Calculated properties

Q: What does HISS give for interstitial C in monoclinic ZrO2 (space group P21/c) (net spin 0 μB at charge 0 and 1 μB at charge -1, in a metastable form at charge 0) (remark: one charge is never the lowest (negative U); a lower electronic state was found; such barriers missed their lab check, and real ones can be far lower)?
A: The classical electron capture barrier at charge 0 from the configuration coordinate diagram is 0.03 eV and the Marcus barrier for electron capture in charge state 0 is 0.01 eV.

Task: estimate the DFT (r2SCAN) result for interstitial H next to interstitial H in beta-Si3N4 (space group P63/m) (net spin 0 μB at charge +2 and 1 μB at charge +1) (remark: one charge is never the lowest (negative U); the pair isn't bound at some charges; one vibration describes it poorly; from an extrapolated curve; such barriers missed their lab check, and real ones can be far lower).
Answer: classical electron capture barrier at charge +2 from the configuration coordinate diagram 0.02 eV, Marcus barrier for electron capture in charge state +2 0.12 eV and hole capture barrier from Marcus theory (initial charge state +1) 0.00 eV

Task: estimate the DFT (r2SCAN) result for an Os dopant on a Ti site in tetragonal SrTiO3 (spin-polarized, total moment 2 μB at charge state 0 and 1 μB at charge state -1) (remark: the carrier changes its orbital on the way; depends on the cell's size; may include a distortion of the host itself; such barriers missed their lab check, and real ones can be far lower).
Answer: classical electron capture barrier at charge 0 from the configuration coordinate diagram 0.05 eV, Marcus barrier for electron capture in charge state 0 0.04 eV and hole capture barrier from Marcus theory (initial charge state -1) 1.10 eV

Task: estimate the DD-r2SCAN result for a N dopant on an O site in MgO (space group Fm-3m, no. 225) (spin-polarized, total moment 1 μB at charge state +2 and 2 μB at charge state +1) (remark: one charge is never the lowest (negative U); one vibration describes it poorly; such barriers missed their lab check, and real ones can be far lower).
Answer: ΔEb for hole capture, q = +1 (classical, from potential energy curves along the configuration coordinate) 0.37 eV

Task: estimate the HISS result for interstitial C in C (space group Fd-3m, no. 227) (spin magnetic moments of 1 and 0 μB in charge states -1 and -2, respectively, metastable in charge state -1) (remark: such barriers missed their lab check, and real ones can be far lower).
Answer: classical electron capture barrier at charge -1 from the configuration coordinate diagram 0.68 eV and Marcus barrier for electron capture in charge state -1 0.63 eV

Task: estimate the HISS result for the vacancy–vacancy complex (v(Al)–v(N)) in wurtzite AlN (spin magnetic moments of 1 and 0 μB in charge states +1 and 0, respectively, metastable in charge state 0) (remark: from an extrapolated curve; such barriers missed their lab check, and real ones can be far lower).
Answer: ΔEb for hole capture, q = 0 (classical, from potential energy curves along the configuration coordinate) 0.59 eV

Q: What does DD-r2SCAN give for a Sn dopant on a Ti site in anatase TiO2 (space group I41/amd, no. 141) (spin-polarized, total moment 1 μB at charge state +1 and 0 μB at charge state 0) (remark: the host also self-traps holes; from an extrapolated curve; such barriers missed their lab check, and real ones can be far lower)?
A: The ΔEb for hole capture, q = 0 (classical, from potential energy curves along the configuration coordinate) is 0.02 eV and the hole capture barrier from Marcus theory (initial charge state 0) is 0.04 eV.

Q: What does hybrid DFT (HSE06) give for the B–Cr complex (B(Si)–Cr(i)) in Si-I (spin-polarized, total moment 4 μB at charge state +1 and 5 μB at charge state 0) (remark: from an extrapolated curve; such barriers missed their lab check, and real ones can be far lower)?
A: The ΔEb for hole capture, q = 0 (classical, from potential energy curves along the configuration coordinate) is 0.03 eV.

Task: estimate the HISS result for P on N's site next to interstitial H in wurtzite GaN (space group P63mc) (net spin 1 μB at charge 0 and 0 μB at charge -1, in a metastable form at charge -1) (remark: one charge is never the lowest (negative U); such barriers missed their lab check, and real ones can be far lower).
Answer: classical electron capture barrier at charge 0 from the configuration coordinate diagram 0.01 eV, Marcus barrier for electron capture in charge state 0 0.00 eV, ΔEb for hole capture, q = -1 (classical, from potential energy curves along the configuration coordinate) 1.84 eV and hole capture barrier from Marcus theory (initial charge state -1) 0.37 eV

Q: What does DD-r2SCAN give for C on O's site next to interstitial H in bixbyite In2O3 (space group Ia-3) (net spin 0 μB at charge +3 and 1 μB at charge +2, in a metastable form at charge +3) (remark: it has rearranged away from the named sites; one charge is never the lowest (negative U); from an extrapolated curve; such barriers missed their lab check, and real ones can be far lower)?
A: The classical electron capture barrier at charge +3 from the configuration coordinate diagram is 0.04 eV.

Q: What does DD-r2SCAN give for a missing Al atom in theta-Al2O3 (space group C2/m, no. 12) (Al site with O coordination number 4 and average bond distance 1.77 Å, supercell moment 1 μB for charge -2, 0 μB for charge -3) (remark: an unsure charge correction; from an extrapolated curve; such barriers missed their lab check, and real ones can be far lower)?
A: The ΔEb for hole capture, q = -3 (classical, from potential energy curves along the configuration coordinate) is 0.81 eV.

Task: estimate the hybrid DFT (HSE06) result for an As dopant on an O site in wurtzite ZnO (space group P63mc, no. 186) (spin magnetic moments of 0 and 1 μB in charge states +5 and +4, respectively, metastable in charge state +5) (remark: it has rearranged away from the named sites; one charge is never the lowest (negative U); the same atoms are lower as another defect; an unsure charge correction; one vibration describes it poorly; such barriers missed their lab check, and real ones can be far lower).
Answer: ΔEb for hole capture, q = +4 (classical, from potential energy curves along the configuration coordinate) 0.60 eV

Task: estimate the hybrid DFT (HSE06) result for the S–H complex (S(O)–H(i)) in α-quartz SiO2 (space group P3221, no. 154) (spin magnetic moments of 0 and 1 μB in charge states +1 and 0, respectively, metastable in charge state 0) (remark: one charge is never the lowest (negative U); one vibration describes it poorly; from an extrapolated curve; such barriers missed their lab check, and real ones can be far lower).
Answer: classical electron capture barrier at charge +1 from the configuration coordinate diagram 0.02 eV and Marcus barrier for electron capture in charge state +1 0.15 eV

Task: estimate the DFT (r2SCAN) result for a Pt dopant on a Sn site in tetragonal rutile SnO2 (spin-polarized, total moment 1 μB at charge state +1 and 0 μB at charge state 0) (remark: such barriers missed their lab check, and real ones can be far lower).
Answer: classical electron capture barrier at charge +1 from the configuration coordinate diagram 0.25 eV, Marcus barrier for electron capture in charge state +1 0.31 eV, ΔEb for hole capture, q = 0 (classical, from potential energy curves along the configuration coordinate) 0.03 eV and hole capture barrier from Marcus theory (initial charge state 0) 0.03 eV

Q: What does DD-r2SCAN give for the Mg–H complex (Mg(Hf)–H(i)) in monoclinic HfO2 (space group P21/c, no. 14) (spin-polarized, total moment 1 μB at charge state 0 and 0 μB at charge state -1) (remark: one charge is never the lowest (negative U); such barriers missed their lab check, and real ones can be far lower)?
A: The classical electron capture barrier at charge 0 from the configuration coordinate diagram is 2.22 eV.

Q: What does DD-r2SCAN give for the As–C complex (As(Ge)–C(Ge)) in diamond-cubic Ge (space group Fd-3m, no. 227) (spin-polarized, total moment 0 μB at charge state +1 and 1 μB at charge state 0) (remark: a lower electronic state was found; the pair isn't bound at some charges; one vibration describes it poorly; from an extrapolated curve; such barriers missed their lab check, and real ones can be far lower)?
A: The classical electron capture barrier at charge +1 from the configuration coordinate diagram is 0.00 eV, the Marcus barrier for electron capture in charge state +1 is 0.00 eV and the hole capture barrier from Marcus theory (initial charge state 0) is 0.03 eV.

Task: estimate the HISS result for a Ti dopant on a W site in 2H-WS2 (space group P63/mmc, no. 194) (spin-polarized, total moment 0 μB at charge state 0 and 1 μB at charge state -1) (remark: such barriers missed their lab check, and real ones can be far lower).
Answer: ΔEb for hole capture, q = -1 (classical, from potential energy curves along the configuration coordinate) 0.37 eV and hole capture barrier from Marcus theory (initial charge state -1) 0.25 eV

Q: What does HISS give for the Al–vacancy complex (Al(Ga)–v(Zn)) in InGaZnO4 (space group P2/m, no. 10) (ordered cations, spin moment of 1 μB in the -1 charge state and 0 μB in the -2 charge state) (remark: one charge is never the lowest (negative U); the carrier changes its orbital on the way; such barriers missed their lab check, and real ones can be far lower)?
A: The classical electron capture barrier at charge -1 from the configuration coordinate diagram is 0.10 eV, the Marcus barrier for electron capture in charge state -1 is 0.15 eV and the hole capture barrier from Marcus theory (initial charge state -2) is 0.01 eV.

Q: What does DFT (r2SCAN) give for Ir on Ga's site in zinc-blende GaAs (space group F-43m) (net spin 2 μB at charge 0 and 3 μB at charge -1) (remark: the spin is unsure; the carrier changes its orbital on the way; such barriers missed their lab check, and real ones can be far lower)?
A: The classical electron capture barrier at charge 0 from the configuration coordinate diagram is 0.03 eV, the Marcus barrier for electron capture in charge state 0 is 0.04 eV and the hole capture barrier from Marcus theory (initial charge state -1) is 0.75 eV.

Task: estimate the hybrid DFT (HSE06) result for a Sb dopant on a La site in hexagonal La2O3 (space group P-3m1, no. 164) (spin-polarized, total moment 0 μB at charge state 0 and 1 μB at charge state -1) (remark: one charge is never the lowest (negative U); from an extrapolated curve; such barriers missed their lab check, and real ones can be far lower).
Answer: classical electron capture barrier at charge 0 from the configuration coordinate diagram 0.26 eV and Marcus barrier for electron capture in charge state 0 0.21 eV

Task: estimate the DD-r2SCAN result for a Sb dopant on a Si site in Si2N2O (space group Cmc21, no. 36) (spin-polarized, total moment 0 μB at charge state -1 and 1 μB at charge state -2) (remark: one charge is never the lowest (negative U); the same atoms are lower as another defect; such barriers missed their lab check, and real ones can be far lower).
Answer: classical electron capture barrier at charge -1 from the configuration coordinate diagram 0.04 eV and Marcus barrier for electron capture in charge state -1 0.03 eV

Q: What does hybrid DFT (HSE06) give for a Ti dopant on a Ga site in monoclinic Ga2O3 (Ga site with O coordination number 6 and average bond distance 2.00 Å, supercell moment 0 μB for charge +1, 1 μB for charge 0) (remark: the host also self-traps holes; such barriers missed their lab check, and real ones can be far lower)?
A: The ΔEb for hole capture, q = 0 (classical, from potential energy curves along the configuration coordinate) is 1.63 eV and the hole capture barrier from Marcus theory (initial charge state 0) is 1.39 eV.

Q: What does DD-r2SCAN give for the N–O complex (N(C)–O(C)) in 4H-SiC (space group P63mc, no. 186) (h and k C sites, moment 0 μB for q = +1 and 1 μB for q = 0, metastable structure for q = +1) (remark: one charge is never the lowest (negative U); the carrier changes its orbital on the way; from an extrapolated curve; such barriers missed their lab check, and real ones can be far lower)?
A: The classical electron capture barrier at charge +1 from the configuration coordinate diagram is 0.09 eV and the Marcus barrier for electron capture in charge state +1 is 0.06 eV.

Q: What does hybrid DFT (HSE06) give for a vanadium dopant on an Al site in zinc-blende AlAs (spin-polarized, total moment 2 μB at charge state 0 and 3 μB at charge state -1) (remark: from an extrapolated curve; such barriers missed their lab check, and real ones can be far lower)?
A: The classical electron capture barrier at charge 0 from the configuration coordinate diagram is 0.08 eV and the ΔEb for hole capture, q = -1 (classical, from potential energy curves along the configuration coordinate) is 2.47 eV.

Q: What does DFT (r2SCAN) give for the Y–vacancy complex (Y(Zr)–v(O)) in ordered Hf0.5Zr0.5O2 (space group Pc, no. 7) (on the O sublattice with 1 Hf and 2 Zr neighbours, average bond length 2.11 Å, total magnetization 1 μB for q = +2 and 0 μB for q = +1) (remark: one charge would lose its carrier to a band; the host also self-traps holes; from an extrapolated curve; such barriers missed their lab check, and real ones can be far lower)?
A: The ΔEb for hole capture, q = +1 (classical, from potential energy curves along the configuration coordinate) is 0.30 eV and the hole capture barrier from Marcus theory (initial charge state +1) is 0.32 eV.

Task: estimate the DFT (r2SCAN) result for Zr on Sc's site in cubic Sc2O3 (space group Ia-3) (on the Sc site with 6 O neighbours at a mean 2.12 Å, net spin 0 μB at charge +1 and 1 μB at charge 0) (remark: one charge is never the lowest (negative U); such barriers missed their lab check, and real ones can be far lower).
Answer: ΔEb for hole capture, q = 0 (classical, from potential energy curves along the configuration coordinate) 2.12 eV

Task: estimate the HISS result for Ga on Sb's site in zinc-blende GaSb (space group F-43m) (net spin 0 μB at charge 0 and 1 μB at charge -1) (remark: the spin is unsure; from an extrapolated curve; such barriers missed their lab check, and real ones can be far lower).
Answer: classical electron capture barrier at charge 0 from the configuration coordinate diagram 0.03 eV and ΔEb for hole capture, q = -1 (classical, from potential energy curves along the configuration coordinate) 0.01 eV

Q: What does DD-r2SCAN give for Zn on Y's site in cubic Y2O3 (space group Ia-3) (on the Y site with 6 O neighbours at a mean 2.28 Å, net spin 1 μB at charge -2 and 0 μB at charge -3) (remark: it has rearranged away from the named sites; one charge is never the lowest (negative U); such barriers missed their lab check, and real ones can be far lower)?
A: The classical electron capture barrier at charge -2 from the configuration coordinate diagram is 0.08 eV and the Marcus barrier for electron capture in charge state -2 is 0.07 eV.

Q: What does hybrid DFT (HSE06) give for an Y dopant on a Ca site in CaF2 (space group Fm-3m, no. 225) (spin-polarized, total moment 0 μB at charge state +1 and 1 μB at charge state 0) (remark: one charge is never the lowest (negative U); from an extrapolated curve; such barriers missed their lab check, and real ones can be far lower)?
A: The classical electron capture barrier at charge +1 from the configuration coordinate diagram is 0.17 eV and the Marcus barrier for electron capture in charge state +1 is 0.18 eV.